First-principles data

Ir [Fm-3m], B step edge (close-packed, triangular microfacet) on the (111) face, unreconstructed, one layer high, from the vicinal (553) surface with terraces 10.2 Å wide; DFT (PBEsol) (remark: the same calculation in r2SCAN+rVV10 missed its lab check); formation energy per step-edge period 655 meV; formation energy per unit length of step edge 241.5 meV/Å
Al1 Ru1 [Pm-3m], surface step with line direction [1-11] on the (110) plane, unreconstructed, one layer high, from the vicinal (3 2 -1) surface with terraces 6.1 Å wide; r2SCAN+rVV10 on rescaled PBEsol geometries (remark: this method missed its lab check; run without spin, though a magnetic state lies lower); formation energy per step-edge period 849 meV; formation energy per unit length of step edge 164.4 meV/Å
Mo [Im-3m], step running along [01-1] that results from misorientation towards (111) on the (211) surface, unreconstructed, one layer high, from the vicinal (433) surface with terraces 6.3 Å wide; RPBE on rescaled PBEsol geometries (remark: the same calculation in r2SCAN+rVV10 missed its lab check; depends on the convention for the terraces' area, here their perpendicular projection); formation energy per step-edge period 268 meV; formation energy per unit length of step edge 59.6 meV/Å
Al1 Ni1 [Pm-3m], surface step with line direction [001] on the (110) plane, unreconstructed, one layer high, from the vicinal (210) surface with terraces 6.1 Å wide, second lowest-energy edge termination in PBEsol at midway chemical potentials, whose least coordinated atom is Ni with 8 neighbours, with 0.5 fewer Al atoms per period than the crystal and its terraces would have; DFT (PBEsol) (remark: the same calculation in r2SCAN+rVV10 missed its lab check); step-edge formation energy per repeat (Δμ at the centre of the window between the elemental limits) 927 meV; step formation energy β per unit length (chemical potentials halfway between the elemental limits) 323.8 meV/Å; step energy per repeat unit under Ni-rich conditions (Δμ_Ni = 0 relative to elemental Ni) 587 meV; step energy per repeat unit under Al-rich conditions (Δμ_Al = 0 relative to elemental Al) 1267 meV
Ru [P63/mmc], step running along [1-210] that results from misorientation towards (10-10) on the (10-11) surface, unreconstructed, terrace ending in a close pair of planes, one layer high, from the vicinal (20-21) surface with terraces 8.5 Å wide, lowest-energy edge termination in PBEsol, whose least coordinated atom is Ru with 8 neighbours; DFT (PBEsol) (remark: the same calculation in r2SCAN+rVV10 missed its lab check; depends on the convention for the terraces' area, here their perpendicular projection); formation energy per step-edge period 300 meV; formation energy per unit length of step edge 111.5 meV/Å
Rh [Fm-3m], open ledge with line direction [11-2] on the (111)-oriented surface, unreconstructed, one layer high, from the vicinal (132) surface with terraces 5.3 Å wide; RPBE on rescaled PBEsol geometries (remark: the same calculation in r2SCAN+rVV10 missed its lab check); formation energy per step-edge period 884 meV; formation energy per unit length of step edge 187.6 meV/Å